Computed values

Crystal  Functional  Remark  Thermodynamic threshold energy at 0 K [eV]
the gas-phase dissociative electron attachment e⁻ + Sb(NEtMe)2(OH) → Sb(NEtMe)(OH) + NEtMe⁻  PBE0-D3(BJ)//ωB97X-D3(BJ)  not checked against measurements  1.80
gas-phase ion-pair formation e⁻ + YEt2(NH2) → YEt(NH2)⁺ (rearranged) + C2H5⁻ + e⁻  CCSD(T)//ωB97X-D3(BJ)  not checked against measurements  8.29